Calculated properties

compound, system, theory, remark, result
amorphous SiO2 with 4.1 OH/nm², "reaction O-[C8H11O2Si]* + HfCp(NMe2)3 → O-Hf(C5H5)(NMe2)2* + [C8H11O2Si]NMe2 (HfCp(NMe2)3 = (cyclopentadienyl)tris(dimethylamido)hafnium) at a full inhibitor layer of trimethoxy(phenyl)silane (bound by SiPh(OMe)3 + H* → SiC8H11O2* + CH4O; 2.1 per nm²), less one molecule per cell,, cell footprint 1.45 nm², gas pressure set to 10 Pa", transition-state theory on r2SCAN+rVV10, not checked against measurements; an unconfirmed saddle; one patch of a glass that a learned potential made; the reference layer relaxed to a lower form; the slab has a lower form; with estimated vibrations, "log10 of net reaction events per site per second at 150 °C, disregarding competing reactions -12.5; log10 of net reaction events per site per second at 250 °C, disregarding competing reactions -10.7; log10 of net reaction events per site per second at 350 °C, disregarding competing reactions -9.5"
bare TiN(100), "reaction Ru(EtCp)(dmpd) → Ru(dmpd)* + EtCp* (Ru(EtCp)(dmpd) = (2,4-dimethylpentadienyl)(ethylcyclopentadienyl)ruthenium) at a full inhibitor layer of pyridine (bound by pyridine → C5H4N* + ½ H2; 4.5 per nm²), less one molecule per cell,, 1.78 nm² cell, gas at 10 Pa", transition-state theory on r2SCAN+rVV10, "not checked against measurements; from a constrained structure, not a true saddle; its electronic state is in doubt; the final products' energy is unknown; with estimated vibrations", "log10 of net reaction events per site per second at 150 °C, disregarding competing reactions -67.6; log10 of net reaction events per site per second at 250 °C, disregarding competing reactions -55.0; log10 of net reaction events per site per second at 350 °C, disregarding competing reactions -46.3"
bare Ru(0001) slab, "reaction AlMe2(OiPr) → AlMe(OiPr)* + Me* (AlMe2(OiPr) = isopropoxodimethylaluminium) at a full inhibitor layer of aniline (bound by aniline → C6H6N* + ½ H2; 1.9 per nm²), less one molecule per cell,, cell footprint 1.57 nm², gas pressure set to 10 Pa", transition-state theory on r2SCAN+rVV10, "not checked against measurements; from a constrained structure, not a true saddle; the product can fall back, so it assumes a further step that takes 1 s; with estimated vibrations", "log10 of net reaction events per site per second at 150 °C, disregarding competing reactions 2.0; log10 of net reaction events per site per second at 250 °C, disregarding competing reactions 1.6; log10 of net reaction events per site per second at 350 °C, disregarding competing reactions 1.3"
amorphous Ta2O5 with 4.7 OH/nm², "reaction O-H* + Hf(NMe2)4 → O-Hf(NMe2)3* + HNMe2 (Hf(NMe2)4 = tetrakis(dimethylamido)hafnium) at a full inhibitor layer of trimethoxy(propyl)silane (bound by Si(nPr)(OMe)3 + H* → SiC5H13O2* + CH4O; 1.6 per nm²), less one molecule per cell,, cell footprint 1.27 nm², gas pressure set to 10 Pa", transition-state theory on rev-vdW-DF2//r2SCAN+rVV10, not checked against measurements; a higher saddle may lie on the way; an unconfirmed saddle; one patch of a glass that a learned potential made; the slab has a lower form; with estimated vibrations, "log10 of net reaction events per site per second at 150 °C, disregarding competing reactions 3.4; log10 of net reaction events per site per second at 250 °C, disregarding competing reactions 1.6; log10 of net reaction events per site per second at 350 °C, disregarding competing reactions 0.2"
bare Mo(110) slab, "reaction HfCl4 → HfCl3* + Cl* at a full inhibitor layer of acetic acid (bound by AcOH → C2H3O* + O* + ½ H2; 3.9 per nm²), cell footprint 1.54 nm², gas pressure set to 10 Pa", transition-state theory on rev-vdW-DF2//r2SCAN+rVV10, not checked against measurements; an upper limit; with estimated vibrations, "log10 of net reaction events per site per second at 150 °C, disregarding competing reactions 4.2; log10 of net reaction events per site per second at 250 °C, disregarding competing reactions 4.1; log10 of net reaction events per site per second at 350 °C, disregarding competing reactions 2.2"
a-Si3N4 surface bearing 4.3 NH2 groups and 4.3 NH groups per nm², "reaction Mo(CO)6 → MoC6O6(NH2)* (in which the surface's Si-N bond parts, with what it took from the surface in brackets) at a full inhibitor layer of acetic acid (bound by AcOH + NH2* → C2H3O2* + NH3; 4.3 per nm²), less one molecule per cell,, cell footprint 1.16 nm², gas pressure set to 10 Pa", transition-state theory on ωB97M-V//r2SCAN+rVV10, not checked against measurements; its edge-sharing tetrahedra may be unusually reactive; one patch of a glass that a learned potential made; the slab has a lower form; with estimated vibrations, "log10 of net reaction events per site per second at 150 °C, disregarding competing reactions -14.6; log10 of net reaction events per site per second at 250 °C, disregarding competing reactions -11.9; log10 of net reaction events per site per second at 350 °C, disregarding competing reactions -10.1"
"Si(100)-(2×1), with one OH and one H on each dimer, and every OH on the same side of the row", "reaction O-H* + Ru(EtCp)2 → O-Ru(EtCp)* + EtCpH (Ru(EtCp)2 = bis(ethylcyclopentadienyl)ruthenium) at a full inhibitor layer of (dimethylamino)trimethylsilane (bound by SiMe3(NMe2) + H* → SiC3H9* + C2H7N; 3.4 per nm²), less one molecule per cell,, 1.18 nm² cell, gas at 10 Pa", transition-state theory on optB88-vdW//r2SCAN+rVV10, not checked against measurements; a higher saddle may lie on the way; a spectator ligand has slipped on or left its metal; an unconfirmed saddle; the separated products may be too high; with estimated vibrations, "log10 of net reaction events per site per second at 150 °C, disregarding competing reactions -33.3; log10 of net reaction events per site per second at 250 °C, disregarding competing reactions -27.5; log10 of net reaction events per site per second at 350 °C, disregarding competing reactions -23.6"
amorphous HfO2 with 6.7 OH per nm², "reaction O-H* + Ru(EtCp)2 → O-Ru(EtCp)* + EtCpH (Ru(EtCp)2 = bis(ethylcyclopentadienyl)ruthenium) at a full inhibitor layer of acetic acid (bound by AcOH + OH* → C2H3O2* + H2O; 6.7 per nm²), less one molecule per cell,, 1.19 nm² cell, gas at 10 Pa", transition-state theory on ωB97M-V//r2SCAN+rVV10, "not checked against measurements; a surface atom is drawn up, over an unknown barrier; an unconfirmed saddle; one patch of a glass that a learned potential made; other bonds change too; with estimated vibrations", "log10 of net reaction events per site per second at 150 °C, disregarding competing reactions -28.1; log10 of net reaction events per site per second at 250 °C, disregarding competing reactions -23.0; log10 of net reaction events per site per second at 350 °C, disregarding competing reactions -19.6"
bare W(110), "reaction CH3O3S* + H2 → MeSO3H + H* at a full inhibitor layer of methanesulfonic acid (bound by MeSO3H → CH3SO3* + ½ H2; 6.1 per nm²), 1.48 nm² cell, gas at 10 Pa", transition-state theory on r2SCAN+rVV10, this method missed its lab check on layers' densities and losses; a higher saddle may lie on the way; the loss may only thin the layer, "log10 of net reaction events per site per second at 150 °C, disregarding competing reactions -9.5; log10 of net reaction events per site per second at 250 °C, disregarding competing reactions -7.1; log10 of net reaction events per site per second at 350 °C, disregarding competing reactions -5.4; log10 of net reaction events per site per second at 450 °C, disregarding competing reactions -4.2"
bare Cu(111) slab, "reaction MoCl5 → MoCl4* + Cl* at a full inhibitor layer of acetylacetone (enol) (bound by Hacac → C5H7O2* + ½ H2; 2.7 per nm²), less one molecule per cell,, cell footprint 1.48 nm², gas pressure set to 10 Pa", transition-state theory on r2SCAN+rVV10, "not checked against measurements; an unconfirmed saddle; the product can fall back, so it assumes a further step that takes 1 s; with estimated vibrations", "log10 of net reaction events per site per second at 250 °C, disregarding competing reactions -0.6; log10 of net reaction events per site per second at 400 °C, disregarding competing reactions -0.4; log10 of net reaction events per site per second at 550 °C, disregarding competing reactions -0.2"
amorphous Al2O3 with 7.2 OH/nm², "reaction SiMe3Cl → SiMe3* + Cl* (SiMe3Cl = chlorotrimethylsilane), cell footprint 1.11 nm², gas pressure set to 10 Pa", transition-state theory on rev-vdW-DF2//r2SCAN+rVV10, "this method missed its lab check on sticking probabilities; one patch of a glass that a learned potential made; the product can fall back, so it assumes a further step that takes 1 s; the slab has a lower form; with estimated vibrations", "log10 of net reaction events per site per second at 150 °C, disregarding competing reactions -11.6; log10 of net reaction events per site per second at 250 °C, disregarding competing reactions -12.2; log10 of net reaction events per site per second at 350 °C, disregarding competing reactions -12.5; log10 of net reaction events per site per second at 450 °C, disregarding competing reactions -12.8"
bare C54-TiSi2(001), "reaction [C4H10O3P]H* + Hf(NMe2)4 → [C4H10O3P]Hf(NMe2)3* + HNMe2 (Hf(NMe2)4 = tetrakis(dimethylamido)hafnium) at a full inhibitor layer of butylphosphonic acid (bound by BuPO3H2 → PC4H10O3* + H*; 3.8 per nm²), 1.57 nm² cell, gas at 10 Pa", transition-state theory on optB88-vdW//r2SCAN+rVV10, "not checked against measurements; from a constrained structure, not a true saddle; other bonds change too; the slab has a lower form; the top may be a constrained point on the way into the layer; with estimated vibrations", "log10 of net reaction events per site per second at 150 °C, disregarding competing reactions 2.5; log10 of net reaction events per site per second at 250 °C, disregarding competing reactions 0.7; log10 of net reaction events per site per second at 350 °C, disregarding competing reactions -0.5"
disordered RuO2 on Ru(0001) with an OH density of 3.8 nm⁻² (ruthenium native-oxide model), "reaction [C4H9S]* + Ru(tmm)(CO)3 → [C4H9S]Ru(tmm)(CO)2* + CO (Ru(tmm)(CO)3 = tricarbonyl(trimethylenemethane)ruthenium) at a full inhibitor layer of butanethiol (bound by BuSH + OH* → C4H9S* + H2O; 3.8 per nm²), less one molecule per cell,, cell footprint 1.57 nm², gas pressure set to 10 Pa", transition-state theory on rev-vdW-DF2//r2SCAN+rVV10, not checked against measurements; an unconfirmed saddle; its electronic state is in doubt; one patch of a glass that a learned potential made; the reference layer relaxed to a lower form; with estimated vibrations, "log10 of net reaction events per site per second at 150 °C, disregarding competing reactions -20.4; log10 of net reaction events per site per second at 250 °C, disregarding competing reactions -16.8; log10 of net reaction events per site per second at 350 °C, disregarding competing reactions -14.2"
Si0.5Ge0.5(100)(2×1) at 1 ML H coverage (one H on each dimer atom), "reaction Ge-H* + Si2H6 → Ge-SiH2(SiH3)* + H2, cell footprint 1.22 nm², gas pressure set to 10 Pa", transition-state theory on rev-vdW-DF2//r2SCAN+rVV10, this method missed its lab check on sticking probabilities; one random arrangement of the alloy, "log10 of net reaction events per site per second at 150 °C, disregarding competing reactions -16.7; log10 of net reaction events per site per second at 250 °C, disregarding competing reactions -13.4; log10 of net reaction events per site per second at 350 °C, disregarding competing reactions -11.1; log10 of net reaction events per site per second at 450 °C, disregarding competing reactions -9.4"